monoclinic Pd5 Sn1 [C2/m, No. 12] | PBEsol | density of states within about 0.2 eV of the Fermi level 0.585 states/eV per atom
tetragonal Ag1 Cd1 Cu1 S4 Sn1 [I-4, No. 82] | PET-MAD-S 1.6 (machine-learned potential) | formation energy -0.5 eV per atom